DFT results

AlSe (R3m) by DFT (r2SCAN) -> r2SCAN electron-phonon coupling constant λ at a doping of 0.05 electrons per atom 0.74, logarithmic average phonon frequency ω_log at a doping of 0.05 electrons per atom in r2SCAN 15.7 meV, superconducting T_c from an anisotropic r2SCAN calculation with 0.05 extra electrons/atom 7.3 K, r2SCAN superconducting T_c for n-type doping of 0.05 electrons/atom 6.7 K
β-tellurium dioxide (#61) by DFT (r2SCAN) -> r2SCAN electron-phonon coupling constant λ at a doping of 0.05 electrons per atom 1.19, logarithmic average phonon frequency ω_log at a doping of 0.05 electrons per atom in r2SCAN 10.3 meV, superconducting T_c from an anisotropic r2SCAN calculation with 0.05 extra electrons/atom 10.5 K, r2SCAN superconducting T_c for n-type doping of 0.05 electrons/atom 10.6 K